Calculated properties

compound; space group; functional; atomic volume [Å3/atom]
Rh4AlGaSi4; C2/m; r2SCAN meta-GGA; 14.5